Computed values

crystal, system, theory, remark, result
clean Al(100) surface after addition of 0.8 Cl/nm², "recoil ejection of Cl from the surface, outermost surface Cl, 2-fold coordinated to Al, kicked straight out along the normal, lateral cell area 1.27 nm², 0 K", PBEsol on r²SCAN geometries, the same calculation in r2SCAN missed its lab check on differences between elements' cohesive energies, frozen-atom removal energy (to take neutral Cl far away with every atom frozen) 3.69 eV
"initially bare monoclinic HfO2(-111), then modified (O replaced by 2 Cl: 5.3 per nm²)", "recoil ejection of HfCl2 from the surface, kick along the outward normal to the group HfCl2 as a whole with ligands that it shared with its neighbours, which has 4 Hf-O and 2 Cl-Hf bonds to the surface and whose Hf lies 5.73 Å below the highest atom, 1.31 nm² cell at 0 K", RPBE on r²SCAN geometries, not checked against measurements, frozen-atom removal energy (to take neutral HfCl2 far away with every atom frozen) 15.23 eV
"surface of amorphous InGaZnO₄, initially bare, where 3.4 O per nm² are each replaced by 2 F", "recoil ejection of ZnF from the surface, kick along the outward normal to the group ZnF as a whole with ligands that it shared with its neighbours, which has 2 Zn-O, 2 Zn-F and 1 F-Ga bonds to the surface and whose Zn lies 1.20 Å below the highest atom, 1.16 nm² cell at 0 K", HSE06 on r²SCAN geometries, not checked against measurements; a learned potential made the glass, frozen-atom removal energy (to take neutral ZnF far away with every atom frozen) 8.78 eV
pristine Ge(100) in the p(2×2) buckled-dimer reconstruction after an uptake of 0.8 O atoms nm⁻², "recoil ejection of O from the surface, outermost surface O, 2-fold coordinated to Ge, kicked straight out along the normal, lateral cell area 1.28 nm², 0 K", r²SCAN+rVV10 on r²SCAN geometries, the same calculation in r2SCAN missed its lab check on differences between elements' cohesive energies, frozen-atom removal energy (to take neutral O far away with every atom frozen) 6.18 eV